Simulation summary

When cubic cobalt disilicide (Fm$\bar{3}$m, #225) (fluorite structure, [111] tension superimposed on a constant hydrostatic tension of 2 GPa, other stress components relaxed, stress and strain relative to the hydrostatic state) is calculated with r2SCAN, the interatomic distance for the most elongated Si–Si neighbor pair under 0% tensile strain is 2.666 angstrom, the interatomic distance for the most elongated Si–Si neighbor pair under 1% tensile strain is 2.684 angstrom, the interatomic distance for the most elongated Si–Si neighbor pair under 2.5% tensile strain is 2.713 angstrom, the interatomic distance for the most elongated Si–Si neighbor pair under 5% tensile strain is 2.764 angstrom, the interatomic distance for the most elongated Si–Si neighbor pair under 7.5% tensile strain is 2.827 angstrom and the interatomic distance for the most elongated Si–Si neighbor pair under 8.8% tensile strain is 2.861 angstrom.
We ran r2SCAN on orthorhombic nickel monosilicide (Pnma, #62) (MnP-type phase, cell edges b < a < c, stretched along [010] with zero transverse and shear stresses) and found that its interatomic distance for the most elongated Si–Si neighbor pair under 10% tensile strain is 2.770 angstrom, its interatomic distance for the most elongated Si–Si neighbor pair under 12.5% tensile strain is 2.804 angstrom, its interatomic distance for the most elongated Si–Si neighbor pair under 15% tensile strain is 2.830 angstrom, its interatomic distance for the most elongated Si–Si neighbor pair under 15.8% tensile strain is 2.835 angstrom, its interatomic distance for the most elongated Si–Si neighbor pair under 16.6% tensile strain is 2.840 angstrom and its interatomic distance for the most elongated Si–Si neighbor pair under 17.5% tensile strain is 2.844 angstrom.
We ran r2SCAN on cubic elemental silicon (Fd$\bar{3}$m, #227) ((111)[11$\bar{2}$] shear loading, all other σ$_{ij}$ = 0) and found that its length of the most stretched Si–Si bond at 17.5% shear strain is 2.379 angstrom, its length of the most stretched Si–Si bond at 21% shear strain is 2.386 angstrom, its length of the most stretched Si–Si bond at 24.5% shear strain is 2.394 angstrom, its length of the most stretched Si–Si bond at 28% shear strain is 2.402 angstrom, its length of the most stretched Si–Si bond at 31.5% shear strain is 2.409 angstrom and its length of the most stretched Si–Si bond at 35% shear strain is 2.416 angstrom.
We ran r2SCAN on TiSi2 (Fddd) (C54 structure, axes b < a < c, in shear on (001) along [100], other stresses relaxed) and found that its length of the most stretched Si–Si bond at 17.5% shear strain is 2.652 angstrom, its length of the most stretched Si–Si bond at 21% shear strain is 2.714 angstrom, its length of the most stretched Si–Si bond at 24.5% shear strain is 2.792 angstrom, its length of the most stretched Si–Si bond at 26.2% shear strain is 2.835 angstrom and its length of the most stretched Si–Si bond at 28% shear strain is 2.878 angstrom.
We ran r2SCAN on tetragonal moly disilicide (I4/mmm, #139) (C11b structure, (001)[110] shear, all other stress components relaxed) and found that its length of the most stretched Si–Si bond at 0% shear strain is 2.628 angstrom, its length of the most stretched Si–Si bond at 1.4% shear strain is 2.648 angstrom, its length of the most stretched Si–Si bond at 3.5% shear strain is 2.680 angstrom, its length of the most stretched Si–Si bond at 7% shear strain is 2.735 angstrom, its length of the most stretched Si–Si bond at 10.5% shear strain is 2.795 angstrom and its length of the most stretched Si–Si bond at 14% shear strain is 2.858 angstrom.
When tetragonal tungsten silicide (I4/mmm, #139) (C11b-type, under equal biaxial tensile strains in (110), zero stress normal to the plane) is calculated with r2SCAN (remark: past the first instability in r2SCAN), the interatomic distance of the Si-Si neighbours stretched most by the load at 10% biaxial strain is 2.934 angstrom, the interatomic distance of the Si-Si neighbours stretched most by the load at 12% biaxial strain is 2.999 angstrom, the interatomic distance of the Si-Si neighbours stretched most by the load at 14% biaxial strain is 3.069 angstrom, the interatomic distance of the Si-Si neighbours stretched most by the load at 16% biaxial strain is 3.139 angstrom and the interatomic distance of the Si-Si neighbours stretched most by the load at 18% biaxial strain is 3.216 angstrom.